According to LAK ΔSCF on r2SCAN geometries, a Ga atom (neighbours O at 1.81, 1.83, 1.86 and 1.88 Å; nearest metal In at 2.91 Å) in amorphous InGaZnO$_4$ generated with a cooling rate of 3 K/ps (quenched sample no. 2, free of defects) (remark: not checked against measurements; a learned potential made the glass) has a Ga 2p chemical shift in binding energy, referenced to the average of all Ga sites in the defect-free film of -0.24 eV.